We ran r²SCAN+rVV10 on melt-quenched amorphous SiO2-B2O3-P2O5 (19.1 mol% B2O3 and 12.5 mol% P2O5, balance SiO2) (remark: a learned potential made the glass) and found that its electronic dielectric constant is 2.21 and its static dielectric constant is 4.04.

When melt-quenched amorphous SnO2-In2O3-ZrO2 (31.2 mol% ZrO2 and 15.6 mol% In2O3, balance SnO2) is calculated with r²SCAN+rVV10 (remark: a learned potential made the glass), the electronic dielectric constant is 4.38 and the static dielectric constant is 16.6.

We ran r²SCAN+rVV10 on melt-quenched amorphous Ga2O3/Al2O3/In2O3-doped SnO2 (8.3 mol% Ga2O3, 5.4 mol% Al2O3 and 5.4 mol% In2O3) (remark: a learned potential made the glass) and found that its electronic dielectric constant is 4.11 and its static dielectric constant is 14.2.

We ran r²SCAN+rVV10 on amorphous Zr76Si15Sr9 oxide (remark: a learned potential made the glass) and found that its electronic dielectric constant is 4.23 and its static dielectric constant is 19.2.

We ran r²SCAN+rVV10 on melt-quenched amorphous SiO2-GeO2-CaO (36 mol% GeO2 and 8 mol% CaO, balance SiO2) (remark: a learned potential made the glass) and found that its electronic dielectric constant is 2.43 and its static dielectric constant is 5.46.

When melt-quenched amorphous Al2O3/La2O3-doped TiO2 (14.7 mol% Al2O3 and 8 mol% La2O3) is calculated with r²SCAN+rVV10 (remark: a learned potential made the glass), the electronic dielectric constant is 4.68 and the static dielectric constant is 24.2.

When melt-quenched amorphous GeO2-TiO2 (39 mol% TiO2, balance GeO2) is calculated with r²SCAN+rVV10 (remark: a learned potential made the glass), the electronic dielectric constant is 3.43 and the static dielectric constant is 10.1.

We ran r²SCAN+rVV10 on amorphous Hf76Ti24 oxide (remark: a learned potential made the glass) and found that its electronic dielectric constant is 4.62 and its static dielectric constant is 20.9.

We ran r²SCAN+rVV10 on melt-quenched amorphous S62Ge38 (remark: a learned potential made the glass) and found that its electronic dielectric constant is 5.33 and its static dielectric constant is 8.62.

We ran r²SCAN+rVV10 on amorphous Zn53In22Ga16Sn9 oxide (remark: a learned potential made the glass) and found that its electronic dielectric constant is 4.23 and its static dielectric constant is 13.3.

When amorphous Ta93Ti7 oxide is calculated with r²SCAN+rVV10 (remark: a learned potential made the glass), the electronic dielectric constant is 4.38 and the static dielectric constant is 21.2.

We ran r²SCAN+rVV10 on melt-quenched amorphous Te38Se31Sb19As12 (remark: a learned potential made the glass) and found that its electronic dielectric constant is 14.7 and its static dielectric constant is 36.0.

When amorphous Nb73La20Si7 oxide is calculated with r²SCAN+rVV10 (remark: a learned potential made the glass), the electronic dielectric constant is 4.29 and the static dielectric constant is 20.7.

We ran r²SCAN+rVV10 on melt-quenched amorphous In0.44Ga0.28Zn0.28O1.36 (remark: a learned potential made the glass) and found that its electronic dielectric constant is 4.21 and its static dielectric constant is 14.4.

We ran r²SCAN+rVV10 on melt-quenched amorphous Al2O3-HfO2-Sc2O3-Ta2O5 (28.8 mol% Al2O3, 12.1 mol% Sc2O3 and 10.6 mol% Ta2O5, balance HfO2) (remark: a learned potential made the glass) and found that its electronic dielectric constant is 3.86 and its static dielectric constant is 15.7.

We ran r²SCAN+rVV10 on melt-quenched amorphous La2O3-HfO2-SiO2 (29.9 mol% La2O3 and 23.4 mol% SiO2, balance HfO2) (remark: a learned potential made the glass) and found that its electronic dielectric constant is 3.87 and its static dielectric constant is 20.9.